r²SCAN+rVV10 gives NaMgBO3 (C2/c, No. 15) a CBM effective mass of 0.47 mₑ.
PBEsol gives Sn3Ge3N8 (Pm, No. 6) ((001) biaxial strain, ε = -2.25%) a CBM effective mass of 0.17 mₑ.